Computed values

With GGA-PBEsol, we obtain for N substituting for O (site 4 of 4) in UCu2P2O10 (space group C2/m) (1 in 20) a lattice constant a of 14.15 Å, a lattice constant b of 5.785 Å, a lattice constant c of 5.041 Å, a mean distance from the doped site to its nearest neighbour of 1.603 Å and a change in volume per atom of 0.456 %.
With AM05, we obtain for molybdenum-site copper (CuMo) in trigonal MoP (space group No. 156) (site fraction 1/18) a density of states within about 0.4 eV of the Fermi level of 0.392 states/eV per atom.
Calculations on a neutral palladium-site vacancy (VPd) in cubic CuPd6Pt (space group No. 225) (32-atom simulation cell, with respect to the elemental phases) with GGA-PBEsol (remark: doubtful) yield a defect formation energy of 1.38 eV.
Calculations on the (10-11) surface of Ti2Ni2Zn3 (space group R-3m) (10.7 Å film) with DFT-LDA yield a work function of 3.44 eV.
Calculations on a (010) slab of monoclinic Ni3PdCo (space group No. 8) (6.4 Å thin film) with GGA-PBEsol yield a work function of 4.62 eV.
With DFT-LDA, we obtain for trigonal Al3FeTi3Si2 (space group No. 157) a density of states within about 0.4 eV of the Fermi level of 0.754 states/eV per atom.
Calculations on tellurium-site sulfur (STe) (site 3 of 4) in trigonal ZnCd2SeTe2 (space group No. 156) (site fraction 1/16) with TM (remark: doubtful: it includes the strain energy of another functional's geometry) yield a substitution energy of -0.60 eV.
With rVV10, we obtain for trigonal RhPCl2 (space group No. 156) a lowest optical phonon at the zone centre (negative if imaginary) of 102.8 cm⁻¹.